[r2SCAN] PtYbSb(111) surface (space group F-43m), top layer Sb, then Pt: vacuum work function = 4.96 eV
[r2SCAN] Ni9Y2La(0001) surface (space group R-3m), top layer half a layer of Ni, then Y: vacuum work function = 3.08 eV
[r2SCAN] Rh2DyGe2(101) surface (space group I4/mmm), top layer Rh, then Ge: vacuum work function = 4.79 eV
[r2SCAN] TiCu2S4(101) surface (space group Imma), top layer half a layer of S, then S: vacuum work function = 5.78 eV